{"compound": "tetragonal KMgAs (potassium magnesium arsenide)", "space_group": "P4/nmm, tetragonal", "method": "r²SCAN+rVV10 and r²SCAN", "strongest infrared line [cm-1]": 227, "strongest infrared line's intensity [km/mol]": 483, "total infrared intensity [km/mol]": 661, "highest polar longitudinal frequency [cm-1]": 309}
{"compound": "tetragonal ZnAu2O4 (zinc gold oxide)", "space_group": "I41/a, tetragonal", "method": "r²SCAN", "strongest infrared line [cm-1]": 613, "strongest infrared line's intensity [km/mol]": 1011, "total infrared intensity [km/mol]": 2973, "highest polar longitudinal frequency [cm-1]": 671}
{"compound": "cubic NiCoCr4S8 (nickel cobalt chromium sulfide)", "space_group": "F-43m, cubic", "method": "r²SCAN+U and HSE06", "strongest infrared line [cm-1]": 324, "strongest infrared line's intensity [km/mol]": 2189, "total infrared intensity [km/mol]": 3812, "highest polar longitudinal frequency [cm-1]": 398}
{"compound": "monoclinic CaLaGa3S7 (calcium lanthanum gallium sulfide)", "space_group": "P21, monoclinic", "method": "r²SCAN", "strongest infrared line [cm-1]": 389, "strongest infrared line's intensity [km/mol]": 800, "total infrared intensity [km/mol]": 4664, "highest polar longitudinal frequency [cm-1]": 432}
{"compound": "monoclinic V5O12 (vanadium oxide)", "space_group": "C2, monoclinic", "method": "r²SCAN+U and HSE06", "strongest infrared line [cm-1]": 650, "strongest infrared line's intensity [km/mol]": 7747, "total infrared intensity [km/mol]": 29483, "highest polar longitudinal frequency [cm-1]": 1074}
{"compound": "monoclinic Mn2PdO6 (manganese palladium oxide)", "space_group": "C2/m, monoclinic", "method": "r²SCAN+U+rVV10 and HSE06", "strongest infrared line [cm-1]": 491, "strongest infrared line's intensity [km/mol]": 4177, "total infrared intensity [km/mol]": 8398, "highest polar longitudinal frequency [cm-1]": 700}
{"compound": "cubic ZnIn2S4", "space_group": "Fd-3m", "method": "r²SCAN", "strongest infrared line [cm-1]": 216, "strongest infrared line's intensity [km/mol]": 2218, "total infrared intensity [km/mol]": 2944, "highest polar longitudinal frequency [cm-1]": 335}
{"compound": "monoclinic Y2Mo4O15 (yttrium molybdenum oxide)", "space_group": "P21/c, monoclinic", "method": "r²SCAN", "strongest infrared line [cm-1]": 862, "strongest infrared line's intensity [km/mol]": 2586, "total infrared intensity [km/mol]": 18650, "highest polar longitudinal frequency [cm-1]": 999}
{"compound": "monoclinic Bi2CoPdO6 (bismuth cobalt palladium oxide)", "space_group": "P21/c, monoclinic", "method": "r²SCAN+U and HSE06", "strongest infrared line [cm-1]": 424, "strongest infrared line's intensity [km/mol]": 699, "total infrared intensity [km/mol]": 8360, "highest polar longitudinal frequency [cm-1]": 601}
{"compound": "monoclinic lithium tetrabromogallate (LiGaBr4)", "space_group": "P21/c, monoclinic", "method": "r²SCAN+rVV10 and r²SCAN", "strongest infrared line [cm-1]": 276, "strongest infrared line's intensity [km/mol]": 172, "total infrared intensity [km/mol]": 1012, "highest polar longitudinal frequency [cm-1]": 313}
{"compound": "monoclinic aluminum oxide (Al2O3)", "space_group": "C2/m, monoclinic", "method": "r²SCAN", "strongest infrared line [cm-1]": 499, "strongest infrared line's intensity [km/mol]": 408, "total infrared intensity [km/mol]": 3881, "highest polar longitudinal frequency [cm-1]": 950}
{"compound": "rhombohedral GaRhO3 (gallium rhodium oxide)", "space_group": "R-3, rhombohedral", "method": "r²SCAN", "strongest infrared line [cm-1]": 530, "strongest infrared line's intensity [km/mol]": 1604, "total infrared intensity [km/mol]": 3431, "highest polar longitudinal frequency [cm-1]": 673}
{"compound": "monoclinic silver metaphosphate (AgPO3)", "space_group": "P21/c, monoclinic", "method": "r²SCAN", "strongest infrared line [cm-1]": 907, "strongest infrared line's intensity [km/mol]": 565, "total infrared intensity [km/mol]": 3059, "highest polar longitudinal frequency [cm-1]": 1269}
{"compound": "MgHgS2", "space_group": "R3m", "method": "r²SCAN", "strongest infrared line [cm-1]": 201, "strongest infrared line's intensity [km/mol]": 506, "total infrared intensity [km/mol]": 1521, "highest polar longitudinal frequency [cm-1]": 381}
{"compound": "orthorhombic Ba2La2Se5 (barium lanthanum selenide)", "space_group": "Cmce, orthorhombic", "method": "r²SCAN+rVV10 and r²SCAN", "strongest infrared line [cm-1]": 163, "strongest infrared line's intensity [km/mol]": 331, "total infrared intensity [km/mol]": 2307, "highest polar longitudinal frequency [cm-1]": 212}
{"compound": "hexagonal B1 Na1 O4 Si1", "space_group": "P63, hexagonal", "method": "r²SCAN", "strongest infrared line [cm-1]": 967, "strongest infrared line's intensity [km/mol]": 1535, "total infrared intensity [km/mol]": 5740, "highest polar longitudinal frequency [cm-1]": 1178}
{"compound": "orthorhombic gallium vanadate (GaVO4)", "space_group": "Cmcm, orthorhombic", "method": "r²SCAN", "strongest infrared line [cm-1]": 668, "strongest infrared line's intensity [km/mol]": 1528, "total infrared intensity [km/mol]": 5222, "highest polar longitudinal frequency [cm-1]": 1032}
{"compound": "rhombohedral cobalt(II) hexafluorosilicate (CoSiF6)", "space_group": "R-3, rhombohedral", "method": "r²SCAN+U and HSE06", "strongest infrared line [cm-1]": 701, "strongest infrared line's intensity [km/mol]": 1369, "total infrared intensity [km/mol]": 2886, "highest polar longitudinal frequency [cm-1]": 852}
{"compound": "pyrochlore-type indium disilicate", "method": "r²SCAN", "strongest infrared line [cm-1]": 489, "strongest infrared line's intensity [km/mol]": 4520, "total infrared intensity [km/mol]": 9881, "highest polar longitudinal frequency [cm-1]": 831}
{"compound": "tetragonal lanthanum copper oxytelluride (LaCuOTe)", "space_group": "P4/nmm, tetragonal", "method": "r²SCAN", "strongest infrared line [cm-1]": 280, "strongest infrared line's intensity [km/mol]": 1520, "total infrared intensity [km/mol]": 2877, "highest polar longitudinal frequency [cm-1]": 511}
{"compound": "SrNiSi2O6", "space_group": "C2/c", "method": "r²SCAN+U and HSE06", "strongest infrared line [cm-1]": 856, "strongest infrared line's intensity [km/mol]": 1078, "total infrared intensity [km/mol]": 6853, "highest polar longitudinal frequency [cm-1]": 1114}
{"compound": "orthorhombic Na3AgO2 (sodium silver oxide)", "space_group": "Ibam, orthorhombic", "method": "r²SCAN", "strongest infrared line [cm-1]": 296, "strongest infrared line's intensity [km/mol]": 450, "total infrared intensity [km/mol]": 1704, "highest polar longitudinal frequency [cm-1]": 548}
{"compound": "monoclinic manganese(II) metaphosphate (MnP2O6)", "space_group": "C2/c, monoclinic", "method": "r²SCAN+U and HSE06", "strongest infrared line [cm-1]": 994, "strongest infrared line's intensity [km/mol]": 1286, "total infrared intensity [km/mol]": 6501, "highest polar longitudinal frequency [cm-1]": 1360}
{"compound": "trigonal SrMg2Sb2 (strontium magnesium antimonide)", "space_group": "P-3m1, trigonal", "method": "r²SCAN+rVV10 and r²SCAN", "strongest infrared line [cm-1]": 221, "strongest infrared line's intensity [km/mol]": 773, "total infrared intensity [km/mol]": 1347, "highest polar longitudinal frequency [cm-1]": 265}